First-principles data

Al at the Ru(0001)/TiN(001) coincidence interface, one solute per 1.01 nm² of interface, lattice-matched at 16:11 surface cells with a 4.3° twist, mismatch strain of 3.1% and -0.2% taken up by TiN
functional: DFT (PBEsol)
remark: not checked against measurements; an idealized interface, with no sites tried inside the TiN
segregation energy at the preferred site with respect to the substitutional position in bulk Ru (negative = exothermic): -0.65 eV

monoclinic ZrO2, Sc substituting for Zr (Sc(Zr)), charge 0, spin 1/2, about C1 symmetry, nucleus: Zr with 7 O at 2.04 to 2.24 Å, 2.17 Å from the atom with the most spin
functional: HSE06 hybrid DFT
remark: a lower, rearranged state exists
⁹¹Zr quadrupole coupling constant C_Q: 10.6 MHz
EFG asymmetry (V_xx − V_yy)/V_zz: 0.88
Voronoi atomic spin population ρ: -0.014 electrons
s-orbital spin population in the atom's PAW sphere: -0.003 electrons
atomic p spin population ρ_p (PAW sphere): -0.001 electrons
d contribution to the site's PAW-sphere spin magnetisation: -0.011 electrons

cleavage of the Ge-H bond of GeH2(SiH3)-H (a cluster model of SiGe) by F⁻ with NH4⁺ in aqueous solution, 3 additional explicit water molecules, 1 M preassociated etchant, direct pathway without adduct formation
functional: ωB97M-V/C-PCM//B3LYP-D4
remark: this method missed its lab check
Gibbs free energy of the reactant complex relative to the separated reactants at 25 °C: 46.7 kJ mol⁻¹
ΔG‡ vs. separated reactants (Ge–F formation, Ge–H cleavage, H transfer, 25 °C): 147.5 kJ mol⁻¹
Gibbs energy ΔG of the post-reactive complex relative to the reactants at infinite separation (25 °C): 41.5 kJ mol⁻¹

a-InGaO (In:Ga = 1:5), O atom (bonded to 1 In and 3 Ga; to 1 In and 2 Ga without the defect; 3.98 Å from the defect) at interstitial H (charge -1; as a hydroxyl; nearest metals Ga at 2.6 Å, In at 2.7 Å, Ga at 2.8 Å, Ga at 2.9 Å and Ga at 3.2 Å)
functional: LAK on r²SCAN geometries
remark: such values missed their lab check; a learned potential made the glass; metals trap two of the electrons, and in HSE06 such forms are almost never as stable as charge +1; includes a lasting rearrangement of the glass; the sign means little, as η is near 1
C_Q (e²qQ/h) of ¹⁷O: -2.67 MHz

alpha-quartz GeO2 (P3121), Ce on Ge's site
functional: r2SCAN meta-GGA
net atomic charge of Ce from Bader analysis, defect charge state +2: 2.45 e
net atomic charge of Ce from Bader analysis, defect charge state 0: 2.45 e
net atomic charge of Ce from Bader analysis, defect charge state -1: 2.23 e

hexagonal La2O3 (P-3m1), Zr on La's site next to a vacancy of O, charge 0, spin 1/2, on the O site with 4 La at a mean 2.39 Å, about Cs symmetry, nucleus: La with 6 O at 2.34 to 2.78 Å, 3.76 Å from the atom with the most spin
functional: HSE06 hybrid DFT
remark: hardly checked against measurements for such a metal; this charge is never the stable one; the orbital term is left out, and may be large; the isotropic part lacks core polarization
principal ¹³⁹La hyperfine coupling of smallest magnitude: 80.1 MHz
principal ¹³⁹La hyperfine coupling of second-largest magnitude: 84.9 MHz
principal ¹³⁹La hyperfine coupling of largest magnitude: 119 MHz

β-Ga2O3, Ge–Fe defect pair (Ge(Ga)–Fe(Ga)), charge +1, spin 5/2, on the Ga site with 4 O at a mean 1.84 Å and the Ga site with 6 O at a mean 2.00 Å, about C1 symmetry, nucleus: O with 2 Ga at 1.84 to 1.95 Å and 1 Fe at 1.93 Å, 1.93 Å from the atom with the most spin
functional: DD-PBE0 on HSE06 geometries
¹⁷O isotropic hyperfine coupling constant: -13.9 MHz
anisotropic part b of the ¹⁷O hyperfine interaction (A∥ = a_iso + 2b): -2.71 MHz
oxygen-17 quadrupole coupling constant (QCC): 4.27 MHz
Voronoi atomic spin population ρ: 0.153 electrons

a-InGaO (In:Ga = 1:1), Ga atom (bonded to 4 O at 1.81 to 1.88 Å), non-defective cell, melt-quench realization 5
functional: r²SCAN with semicore states
remark: such values missed their lab check; a learned potential made the glass; the sign means little, as η is near 1
⁷¹Ga NMR quadrupolar coupling parameter C_Q: 15.2 MHz

Al(CH3)Cp adsorbed on Al/Cu-terminated η2-CuAl(001) (axes b < c < a)
functional: RPBE//rev-vdW-DF2
remark: the same calculation in rev-vdW-DF2 missed its lab check
energy of formation from Al(s), CH4(g) and H2(g): 7.24 eV

CH2* on hfac-precovered Ru(0001) (1.3 hfac/nm²), 1.59 nm² cell, hfac: hexafluoroacetylacetonate
functional: optB88-vdW//rev-vdW-DF2
remark: the same calculation in rev-vdW-DF2 missed its lab check on clean surfaces; the clean surface's cell may differ in width
change in adsorbate binding energy from the clean surface (positive = weakened, negative = strengthened): -0.06 eV

bare cubic TaN(100), distorted, surface Ta atom (bonded to 5 N, and to Cl of the adsorbate; 0.6 Å below the adsorbate-free surface's top heavy atom; one of 4 alike) beside reacted SnCl4 (split into Cl2Sn (on Ta) and 2 × Cl (on Ta)), coverage 0.65 per nm²
functional: RPBE ΔSCF on r²SCAN+rVV10 geometries
remark: its lab check passed, but had no case like this; the thin slab distorts; the surface is metastable, as it has a lower form; the slab is probably too thin, so it may be 0.4 eV off; its calibration, in a metal, may not carry over; other products may be lower
Ta 4f7/2 core-level binding energy (CLBE, Fermi-level reference, aligned to one measured peak): 23.90 eV

interstitial H in amorphous In-Sn oxide (In:Sn = 5:1), mean over samples, Fermi level at the conduction band minimum, against ½H2
functional: HSE06 (relaxed in HSE06)
remark: a learned potential made the glass; not checked against measurements
min. E_f over sites (charge state +1): -1.74 eV
defect formation energy at the lowest-energy site (q = -1, only the hydride counted for q = -1): 1.10 eV